Sr₂PtTiO₆ [I4/m, No. 87], hole-type charge carriers by r²SCAN + spin-orbit coupling (remark: The undoped crystal's own electrons and holes change the coefficient by 10 μV/K or more up to 10¹⁸ per cm³ at 900 K, and the second set's often at heavier doping and lower temperature too. Those values hang on the gap, and on giving electrons and holes the same relaxation time. r2SCAN usually makes a gap too narrow. HSE06 gives these bands a gap of 2.48 eV) → thermopower at 900 K for a doping level of 1e+18 cm⁻³ 504 μV/K, thermopower at 900 K for a doping level of 1e+19 cm⁻³ 622 μV/K, thermopower at 900 K for a doping level of 1e+20 cm⁻³ 427 μV/K, thermopower at 900 K for a doping level of 1e+21 cm⁻³ 230 μV/K
La4SiO8 [Pnma], holes by r²SCAN + spin-orbit coupling → thermopower at 900 K for a doping level of 1e+18 cm⁻³ 795 μV/K, thermopower at 900 K for a doping level of 1e+19 cm⁻³ 597 μV/K, thermopower at 900 K for a doping level of 1e+20 cm⁻³ 398 μV/K, thermopower at 900 K for a doping level of 1e+21 cm⁻³ 200 μV/K
MgZnSe₂ [Pna2₁, No. 33], hole-type charge carriers by r²SCAN + spin-orbit coupling → thermopower at 900 K for a doping level of 1e+18 cm⁻³ 701 μV/K, thermopower at 900 K for a doping level of 1e+19 cm⁻³ 503 μV/K, thermopower at 900 K for a doping level of 1e+20 cm⁻³ 308 μV/K, thermopower at 900 K for a doping level of 1e+21 cm⁻³ 134 μV/K
Ba₃Te₄O₁₁ [P1̄, No. 2], hole-type charge carriers by HSE06 + spin-orbit coupling (remark: The holes are so heavy that they may hop rather than move in bands, which the calculation assumes) → thermopower at 900 K for a doping level of 1e+18 cm⁻³ 771 μV/K, thermopower at 900 K for a doping level of 1e+19 cm⁻³ 572 μV/K, thermopower at 900 K for a doping level of 1e+20 cm⁻³ 373 μV/K, thermopower at 900 K for a doping level of 1e+21 cm⁻³ 168 μV/K
BaSeO4 [Pnma], holes by HSE06 + spin-orbit coupling (remark: The holes are so heavy that they may hop rather than move in bands, which the calculation assumes) → thermopower at 900 K for a doping level of 1e+18 cm⁻³ 869 μV/K, thermopower at 900 K for a doping level of 1e+19 cm⁻³ 671 μV/K, thermopower at 900 K for a doping level of 1e+20 cm⁻³ 472 μV/K, thermopower at 900 K for a doping level of 1e+21 cm⁻³ 276 μV/K
Li2PtH6 [Fm-3m], electrons by HSE06 + spin-orbit coupling → thermopower at 900 K for a doping level of 1e+18 cm⁻³ -615 μV/K, thermopower at 900 K for a doping level of 1e+19 cm⁻³ -417 μV/K, thermopower at 900 K for a doping level of 1e+20 cm⁻³ -225 μV/K, thermopower at 900 K for a doping level of 1e+21 cm⁻³ -75 μV/K
Sr₂BiV₃O₁₁ [P1̄, No. 2], hole-type charge carriers by HSE06 + spin-orbit coupling (remark: The holes are so heavy that they may hop rather than move in bands, which the calculation assumes) → thermopower at 900 K for a doping level of 1e+18 cm⁻³ 737 μV/K, thermopower at 900 K for a doping level of 1e+19 cm⁻³ 539 μV/K, thermopower at 900 K for a doping level of 1e+20 cm⁻³ 339 μV/K, thermopower at 900 K for a doping level of 1e+21 cm⁻³ 133 μV/K
DyCl3 [Cmcm], electrons by r²SCAN + spin-orbit coupling → thermopower at 900 K for a doping level of 1e+18 cm⁻³ -659 μV/K, thermopower at 900 K for a doping level of 1e+19 cm⁻³ -461 μV/K, thermopower at 900 K for a doping level of 1e+20 cm⁻³ -267 μV/K, thermopower at 900 K for a doping level of 1e+21 cm⁻³ -106 μV/K
Si₂BP [I4̄2d, No. 122], hole-type charge carriers by HSE06 + spin-orbit coupling → thermopower at 900 K for a doping level of 1e+18 cm⁻³ 565 μV/K, thermopower at 900 K for a doping level of 1e+19 cm⁻³ 467 μV/K, thermopower at 900 K for a doping level of 1e+20 cm⁻³ 276 μV/K, thermopower at 900 K for a doping level of 1e+21 cm⁻³ 116 μV/K
SrSb₂O₄ [C2/m, No. 12], hole-type charge carriers by HSE06 + spin-orbit coupling → thermopower at 900 K for a doping level of 1e+18 cm⁻³ 728 μV/K, thermopower at 900 K for a doping level of 1e+19 cm⁻³ 530 μV/K, thermopower at 900 K for a doping level of 1e+20 cm⁻³ 334 μV/K, thermopower at 900 K for a doping level of 1e+21 cm⁻³ 158 μV/K
SrIr₂B₂ [Fddd, No. 70], hole-type charge carriers by HSE06 + spin-orbit coupling → thermopower at 900 K for a doping level of 1e+18 cm⁻³ 24 μV/K, thermopower at 900 K for a doping level of 1e+19 cm⁻³ 24 μV/K, thermopower at 900 K for a doping level of 1e+20 cm⁻³ 26 μV/K, thermopower at 900 K for a doping level of 1e+21 cm⁻³ 40 μV/K
SrNH [Pnma, No. 62], hole-type charge carriers by HSE06 + spin-orbit coupling → thermopower at 900 K for a doping level of 1e+18 cm⁻³ 742 μV/K, thermopower at 900 K for a doping level of 1e+19 cm⁻³ 545 μV/K, thermopower at 900 K for a doping level of 1e+20 cm⁻³ 351 μV/K, thermopower at 900 K for a doping level of 1e+21 cm⁻³ 180 μV/K